Simulation summary

gas-phase reaction WOCl4 → WOCl3 + Cl by a collision-limit estimate on PBE0-D3(BJ) with Lindemann falloff (remark: not checked against measurements) → lg(k_upper / s⁻¹) at 300 °C, 100 Pa of N2 -8.6
gas-phase reaction Co(acac)2 → Co(CH3C(O)CHCO)(acac) + CH3, acac: acetylacetonate by a collision-limit estimate on r2SCAN-D4//PBE0-D3(BJ) with Lindemann falloff (remark: not checked against measurements; a ground state's spin is unsure) → lg(k_upper / s⁻¹) at 300 °C, 100 Pa of N2 -7.8
gas-phase reaction WOI3 → WOI2 + I by a collision-limit estimate on CCSD(T)//PBE0-D3(BJ) with Lindemann falloff (remark: not checked against measurements) → lg(k_upper / s⁻¹) at 300 °C, 100 Pa of N2 -6.9
gas-phase reaction Al(CH3)2Br → Al(CH3)2 + Br by a collision-limit estimate on r2SCAN-D4//PBE0-D3(BJ) with Lindemann falloff (remark: not checked against measurements) → lg(k_upper / s⁻¹) at 300 °C, 100 Pa of N2 -23.6
gas-phase reaction cyclo[CH2CHCHCH2CHCHCHCH] → cyclo[CH2CHCHCHCHCHCHCH] + H by a collision-limit estimate on r2SCAN-D4//PBE0-D3(BJ) with Lindemann falloff (remark: not checked against measurements) → lg(k_upper / s⁻¹) at 300 °C, 100 Pa of N2 -8.1
the gas-phase reaction Mo(PF3)6 → Mo(PF3)5 + PF3 by a collision-limit estimate on ωB97M(2)//PBE0-D3(BJ) with Lindemann falloff (remark: not checked against measurements) → lg(k_upper / s⁻¹) at 300 °C, 100 Pa of N2 3.6
gas-phase reaction AlBr3 → AlBr2 + Br by a collision-limit estimate on r2SCAN-D4//PBE0-D3(BJ) with Lindemann falloff (remark: not checked against measurements) → lg(k_upper / s⁻¹) at 300 °C, 100 Pa of N2 -22.6
the gas-phase reaction CuCl → Cu + Cl by a collision-limit estimate on ωB97M-V//PBE0-D3(BJ) with Lindemann falloff (remark: not checked against measurements) → lg(k_upper / s⁻¹) at 300 °C, 100 Pa of N2 -27.0